Simulation summary

Calculations on monoclinic Hg3 Pb1 Te4 (space group No. 8) with DFT (PBE) (remark: doubtful: it includes the strain energy of another functional's geometry) yield an enthalpy of formation of -0.17 eV atom⁻¹.